Calculated properties

The reaction P-O + H2O → P-OH + H-O of one molecule with one P-O bond in Si$_{32}$P$_{4}$O$_{74}$ model of phosphosilicate glass with one phosphorus atom per eight silicon atoms (one scissile bond (1.56 Å, chosen for a low TS), attacked P center bound to 4 O, leaving-group O to 1 P and 1 Si at 153° to the scissile bond) was studied in r2SCAN+rVV10 (remark: this method missed its lab check on reaction energies; the glass is a bond-switching model), where its free energy of reaction (each gas at 1 bar, 25 °C) equals 0.37 eV, its free energy of reaction (each gas at 1 bar, 400 °C) equals 1.01 eV and its free energy of reaction (each gas at 1 bar, 900 °C) equals 1.83 eV.
Within r2SCAN+rVV10, the reaction Si-C + H2 → Si-H + H-C of one molecule with one Si-C bond in amorphous SiBCN with 8 at.% H (Si$_{28}$B$_{24}$N$_{54}$C$_{8}$H$_{10}$ model) (one representative site, d(Si–C) = 1.9 Å, attacked Si bound to 2 N + 2 C, leaving C to 2 B + 2 Si, ∠Si–C–X = 95°, 115°, 130°) (remark: this method missed its lab check on reaction energies; the glass is a bond-switching model; this glass's gap and easiest reactions may be those of defects) is found to have a free energy of reaction (each gas at 1 bar, 25 °C) of 2.03 eV, a free energy of reaction (each gas at 1 bar, 400 °C) of 2.55 eV and a free energy of reaction (each gas at 1 bar, 900 °C) of 3.26 eV.
The reaction Si-N + H2 → Si-H + H-N of one molecule with one Si-N bond in silicon-rich amorphous SiN:H network in which H makes up 13% of the atoms (Si$_{52}$N$_{56}$H$_{16}$ cell) (representative scissile bond of 1.75 Å, attacked Si center 4-fold coordinated by N, departing N 3-fold by Si, angled 125° and 127° from that bond) was studied in r2SCAN+rVV10 (remark: this method missed its lab check on reaction energies; the glass is a bond-switching model), where its free energy of reaction (each gas at 1 bar, 25 °C) equals 1.68 eV, its free energy of reaction (each gas at 1 bar, 400 °C) equals 2.17 eV and its free energy of reaction (each gas at 1 bar, 900 °C) equals 2.83 eV.
Within r2SCAN+rVV10, the reaction Si-N + HF → Si-F + H-N of one molecule with one Si-N bond in Si$_{4}$O$_{5}$N$_{2}$ glass (for one typical Si–N bond of length 1.73 Å, Si bound to 2 O and 2 N, departing N bound to 3 Si, Si–N–Si angles of 131° and 131° to this bond) (remark: this method missed its lab check on reaction energies; a learned potential made the glass; the attacked bond doesn't fully break) is found to have a free energy of reaction (each gas at 1 bar, 25 °C) of 0.24 eV, a free energy of reaction (each gas at 1 bar, 400 °C) of 0.84 eV and a free energy of reaction (each gas at 1 bar, 900 °C) of 1.61 eV.
Within r2SCAN+rVV10, the reaction Si-O + HF → Si-F + H-O of one molecule with one Si-O bond in Zn$_{2}$SiO$_{4}$ glass (at a representative 1.63 Å Si–O bond, with the attacked Si coordinated by 4 O, and the leaving O by 1 Si and 2 Zn at 122° and 129° to that bond) (remark: this method missed its lab check on reaction energies; a learned potential made the glass; other bonds change too; the search is unsure in glasses with a metal) is found to have a free energy of reaction (each gas at 1 bar, 25 °C) of 0.05 eV, a free energy of reaction (each gas at 1 bar, 400 °C) of 0.64 eV and a free energy of reaction (each gas at 1 bar, 900 °C) of 1.41 eV.
The reaction Si-N + HF → Si-F + H-N of one molecule with one Si-N bond in hydrogenated amorphous silicon carbonitride (a-SiCN:H, 39 at.% H, Si$_{36}$N$_{22}$C$_{28}$H$_{54}$ cell) (at one 1.77 Å bond picked for a low transition state, with the attacked Si bonded to 1 H and 3 N, and the leaving N to 1 H and 2 Si at angles of 114° and 126° to the bond) was studied in r2SCAN+rVV10 (remark: this method missed its lab check on reaction energies; the glass is a bond-switching model), where its free energy of reaction (each gas at 1 bar, 25 °C) equals -0.62 eV, its free energy of reaction (each gas at 1 bar, 400 °C) equals -0.07 eV and its free energy of reaction (each gas at 1 bar, 900 °C) equals 0.65 eV.
Within r2SCAN+rVV10, the reaction Si-Si + HF → Si-F + H-Si of one molecule with one Si-Si bond in hydrogenated amorphous Si network (H$_{12}$Si$_{108}$) in which 10% of the atoms are H (one typical site, d(Si–Si) = 2.36 Å, attacked Si bound to 4 Si, leaving Si to 4 Si, ∠(attacked–leaving–neighbor) = 88°, 102°, 111°) (remark: this method missed its lab check on reaction energies; a learned potential made the glass; other bonds change too; some cells of the glass have a lower form) is found to have a free energy of reaction (each gas at 1 bar, 25 °C) of 0.52 eV, a free energy of reaction (each gas at 1 bar, 400 °C) of 1.09 eV and a free energy of reaction (each gas at 1 bar, 900 °C) of 1.81 eV.
Within r2SCAN+rVV10, the reaction Al-O + HBr → Al-Br + H-O of one molecule with one Al-O bond in amorphous Al2O3 (at one 1.79 Å bond picked as typical, with the attacked Al bonded to 4 O, and the leaving O to 3 Al at angles of 125° and 134° to the bond) (remark: this method missed its lab check on reaction energies; a learned potential made the glass; other bonds change too; the search is unsure in glasses with a metal; the molecule falls apart with no barrier) is found to have a free energy of reaction (each gas at 1 bar, 25 °C) of 3.85 eV, a free energy of reaction (each gas at 1 bar, 400 °C) of 4.49 eV and a free energy of reaction (each gas at 1 bar, 900 °C) of 5.32 eV.
The reaction Si-O + H2O → Si-OH + H-O of one molecule with one Si-O bond in amorphous SiOCN with 11 at.% H (Si$_{40}$O$_{40}$N$_{18}$C$_{10}$H$_{14}$ model) (for one reaction site picked to give a low-energy product, where O joining 2 Si at 172° is displaced from Si bonded to 3 O and 1 C, breaking a 1.67 Å bond) was studied in r2SCAN+rVV10 (remark: this method missed its lab check on reaction energies; the glass is a bond-switching model), where its free energy of reaction (each gas at 1 bar, 25 °C) equals -0.58 eV, its free energy of reaction (each gas at 1 bar, 400 °C) equals 0.06 eV and its free energy of reaction (each gas at 1 bar, 900 °C) equals 0.87 eV.
The reaction Si-CH3 + H2O → Si-OH + CH4 of one molecule with one Si-CH3 bond in porous methylated silica glass (SiCOH) containing two CH3 groups per three Si (modeled by Si$_{27}$C$_{18}$O$_{45}$H$_{54}$) (one bond selected for low E$_{product}$, r = 1.84 Å, θ(Si–C–X) = 110°/111°/111°, nearest neighbors of attacked Si: 3 O and 1 C, of leaving C: 3 H and 1 Si) was studied in r2SCAN+rVV10 (remark: this method missed its lab check on reaction energies; the glass is a bond-switching model), where its free energy of reaction (each gas at 1 bar, with the by-product removed to the gas, 25 °C) equals -1.22 eV, its free energy of reaction (each gas at 1 bar, with the by-product removed to the gas, 400 °C) equals -1.14 eV and its free energy of reaction (each gas at 1 bar, with the by-product removed to the gas, 900 °C) equals -1.01 eV.
The reaction Si-C + H2O → Si-OH + H-C of one molecule with one Si-C bond in SiCO glass without hydrogen (carbon content 9 at.%, represented by Si$_{42}$C$_{10}$O$_{64}$) (r(Si–C) = 1.94 Å, one bond selected for low E$_{TS}$, attacked Si CN = 3 (O) + 1 (C), leaving C CN = 4 (Si), θ(Si–C–Si) = 106°/110°/114° to this bond) was studied in r2SCAN+rVV10 (remark: this method missed its lab check on reaction energies; the glass is a bond-switching model), where its free energy of reaction (each gas at 1 bar, 25 °C) equals -0.82 eV, its free energy of reaction (each gas at 1 bar, 400 °C) equals -0.19 eV and its free energy of reaction (each gas at 1 bar, 900 °C) equals 0.61 eV.
Within r2SCAN+rVV10, the reaction Hf-O + H2O → Hf-OH + H-O of one molecule with one Hf-O bond in amorphous Hf2Si2O5N2 (at one 1.89 Å bond picked as typical, with the attacked Hf bonded to 3 O and 2 N, and the leaving O to 1 Si and 1 Hf at an angle of 157° to the bond) (remark: this method missed its lab check on reaction energies; a learned potential made the glass; the search is unsure in glasses with a metal; the attacked bond doesn't fully break) is found to have a free energy of reaction (each gas at 1 bar, 25 °C) of 0.87 eV, a free energy of reaction (each gas at 1 bar, 400 °C) of 1.49 eV and a free energy of reaction (each gas at 1 bar, 900 °C) of 2.28 eV.
The reaction Si-O + H2O → Si-OH + H-O of one molecule with one Si-O bond in amorphous CaMgSi2O6 (at one 1.7 Å bond picked for a low transition state, with the attacked Si bonded to 5 O, and the leaving O to 2 Si at an angle of 126° to the bond) was studied in r2SCAN+rVV10 (remark: this method missed its lab check on reaction energies; a learned potential made the glass; other bonds change too; the search is unsure in glasses with a metal), where its free energy of reaction (each gas at 1 bar, 25 °C) equals -0.31 eV, its free energy of reaction (each gas at 1 bar, 400 °C) equals 0.33 eV and its free energy of reaction (each gas at 1 bar, 900 °C) equals 1.14 eV.
Within r2SCAN+rVV10, the reaction Ti-O + H2 → Ti-H + H-O of one molecule with one Ti-O bond in amorphous TiO2 (at one 1.87 Å bond picked for a low transition state, with the attacked Ti bonded to 5 O, and the leaving O to 3 Ti at angles of 101° and 124° to the bond) (remark: this method missed its lab check on reaction energies; a learned potential made the glass; other bonds change too; the search is unsure in glasses with a metal; reducing the cations instead may be far more favourable; the attacked bond doesn't fully break) is found to have a free energy of reaction (each gas at 1 bar, 25 °C) of 1.30 eV, a free energy of reaction (each gas at 1 bar, 400 °C) of 1.81 eV and a free energy of reaction (each gas at 1 bar, 900 °C) of 2.49 eV.
Within r2SCAN+rVV10, the reaction Si-O + NH3 → Si-NH2 + H-O of one molecule with one Si-O bond in SiO$_{2}$ glass with six Si atoms per OH group (represented by Si$_{36}$O$_{75}$H$_{6}$) (at one Si–O–Si linkage of 152°, 1.62 Å breaking bond selected for a low-energy final state, target Si bonded to 4 O, leaving O to 2 Si) (remark: this method missed its lab check on reaction energies; the glass is a bond-switching model) is found to have a free energy of reaction (each gas at 1 bar, 25 °C) of 0.16 eV, a free energy of reaction (each gas at 1 bar, 400 °C) of 0.80 eV and a free energy of reaction (each gas at 1 bar, 900 °C) of 1.60 eV.
The reaction Si-O + HCl → Si-Cl + H-O of one molecule with one Si-O bond in amorphous SiO2 (at one 1.63 Å bond picked for a low product, with the attacked Si bonded to 4 O, and the leaving O to 2 Si at an angle of 143° to the bond) was studied in r2SCAN+rVV10 (remark: this method missed its lab check on reaction energies; a learned potential made the glass), where its free energy of reaction (each gas at 1 bar, 25 °C) equals 0.16 eV, its free energy of reaction (each gas at 1 bar, 400 °C) equals 0.72 eV and its free energy of reaction (each gas at 1 bar, 900 °C) equals 1.43 eV.